{"formula": "PtFe2Pd", "sg": "P4/mmm", "xc": "PET-OMat-S (machine-learned potential)", "remark": "doubtful: the cell and its end members may not have kept one structure", "energy of mixing ΔE_mix (reference states: PtPd3 and PtFe3, both in space group Pm-3m) [meV/atom]": -89.69}